Crystal & System & Theory & Remark & Si–C distance (attacked atom to leaving atom) [Å] & Interatomic distance from the attacked Si center to the F of the reacting molecule [Å] & r(F_mol···H_transferred) [Å] & Distance d(C–H) between the leaving and transferred atoms [Å] \\
\hline
hydrogenated amorphous silicon carbon nitride (SiCN:H) with 39 at.% H (model composition Si36N22C28H54) & reaction Si-C + HF → Si-F + H-C of one molecule with one Si-C bond, at one 1.91 Å bond picked as typical, with the attacked Si bonded to 1 N and 3 C, and the leaving C to 4 Si at angles of 99°, 102° and 108° to the bond, with the molecule beside it, before it reacts & r²SCAN+rVV10 & the glass is a bond-switching model & 1.91 & 3.22 & 0.99 & 2.92 \\